formula  symmetry  system  theory  result
Ba2La2NiAs4  P21/c  -  r²SCAN  density ρ 5.58 g/cc; energy relative to the most stable decomposition products 82 meV atom⁻¹; atomisation energy per atom 4.45 eV per atom; density of states at the Fermi energy 0.43 per eV per atom
Ba3YWAs5  P-1, No. 2  -  r²SCAN  density ρ 5.62 g/cc; energy relative to the most stable decomposition products 54 meV atom⁻¹; atomisation energy per atom 4.41 eV per atom
CaMgO2  Cmc21, No. 36  -  r²SCAN  density ρ 3.13 g/cc; energy relative to the most stable decomposition products 73 meV atom⁻¹; atomisation energy per atom 5.39 eV per atom
MgZnHfGeO6  P21/c, No. 14  non-spin-polarized  r²SCAN  density ρ 5.94 g/cc; atomisation energy per atom 5.60 eV per atom
LiNdCu2O4  P42/mmc, No. 131  -  r²SCAN  density ρ 6.24 g/cc; energy relative to the most stable decomposition products 47 meV atom⁻¹
Cu2RuO6  P42/mnm, No. 136  -  r²SCAN  density ρ 6.09 g/cc; energy relative to the most stable decomposition products 78 meV atom⁻¹; atomisation energy per atom 4.14 eV per atom; density of states at the Fermi energy 0.18 per eV per atom
ludwigite-type NiCoFeO2(BO3)  -  -  r2SCAN+U  density ρ 5.09 g/cc; energy relative to the most stable decomposition products 3 meV atom⁻¹
CoZrRuO6  P-31c  -  r2SCAN+U  density ρ 6.15 g/cc; energy relative to the most stable decomposition products 170 meV atom⁻¹
LaBi3O6  P2/c, No. 13  -  r2SCAN+rVV10  density ρ 7.89 g/cc; energy relative to the most stable decomposition products 46 meV atom⁻¹; atomisation energy per atom 4.83 eV per atom
Ga3ZrO6  P21/c, No. 14  -  r²SCAN  density ρ 5.95 g/cc; energy relative to the most stable decomposition products 103 meV atom⁻¹; atomisation energy per atom 5.54 eV per atom
MnFe3In3RhO12  P63/mmc, No. 194  -  r2SCAN+U  density ρ 6.21 g/cc; energy relative to the most stable decomposition products 17 meV atom⁻¹
ZnSc2TeO6  Pnma, No. 62  non-spin-polarized  r2SCAN+rVV10  density ρ 4.91 g/cc; atomisation energy per atom 5.55 eV per atom
Ca3Ru  Cmmm, No. 65  -  r²SCAN  density ρ 2.51 g/cc; energy relative to the most stable decomposition products 124 meV atom⁻¹; atomisation energy per atom 3.01 eV per atom; density of states at the Fermi energy 0.85 per eV per atom
Bi2IrSe5  C2/m  -  r2SCAN+rVV10  density ρ 8.05 g/cc; energy relative to the most stable decomposition products 149 meV atom⁻¹; atomisation energy per atom 3.56 eV per atom; density of states at the Fermi energy 0.37 per eV per atom
NbRuS4  Pnma  -  r2SCAN+rVV10  density ρ 5.18 g/cc; energy relative to the most stable decomposition products 191 meV atom⁻¹; atomisation energy per atom 5.09 eV per atom; density of states at the Fermi energy 0.56 per eV per atom
CoRh3O6  Pnma, No. 62  -  r2SCAN+U  density ρ 7.18 g/cc; energy relative to the most stable decomposition products 96 meV atom⁻¹; density of states at the Fermi energy 0.40 per eV per atom
Co4Zn5  I4/mmm, No. 139  -  r²SCAN  density ρ 8.36 g/cc; energy relative to the most stable decomposition products 83 meV atom⁻¹; atomisation energy per atom 2.90 eV per atom; density of states at the Fermi energy 0.47 per eV per atom
InWN3  Pbca  -  r²SCAN  density ρ 8.09 g/cc; energy relative to the most stable decomposition products 90 meV atom⁻¹; atomisation energy per atom 5.18 eV per atom
Ag5PO4  I-4, No. 82  -  r2SCAN+rVV10  density ρ 7.57 g/cc; energy relative to the most stable decomposition products 128 meV atom⁻¹; atomisation energy per atom 3.95 eV per atom
BaZrN2  P4/nmm, No. 129  -  r²SCAN  density ρ 5.83 g/cc; energy relative to the most stable decomposition products -136 meV atom⁻¹; atomisation energy per atom 5.86 eV per atom
IrV2O7  C2/c, No. 15  -  HSE06+D3  density ρ 6.73 g/cc
Mn3RuGaSb5  P3m1, No. 156  -  r2SCAN+rVV10  density ρ 7.09 g/cc; energy relative to the most stable decomposition products 54 meV atom⁻¹; atomisation energy per atom 3.62 eV per atom; density of states at the Fermi energy 0.33 per eV per atom
ScPS4  P-1, No. 2  -  r2SCAN+rVV10  density ρ 2.57 g/cc; energy relative to the most stable decomposition products -49 meV atom⁻¹; atomisation energy per atom 4.44 eV per atom
BiSb2S5  C2, No. 5  -  r2SCAN+rVV10  density ρ 5.04 g/cc; atomisation energy per atom 3.26 eV per atom